formula & symmetry & system & functional & EA − E_VBM of the defect (HSE06) [eV] & distance of the deepest charge transition level from the closer band edge, calculated with HSE06 [eV] \\
\hline
As4SiSnZn2 & No. 82 & vanadium replacing tin & the study of a defect in HSE06 (with r²SCAN's lattice and size correction) & 0.17 & 0.17 \\
F10O2Te2Xe & No. 14 & tantalum replacing tellurium & the study of a defect in HSE06 (with r²SCAN+rVV10's lattice and size correction) & 1.98 & 1.98 \\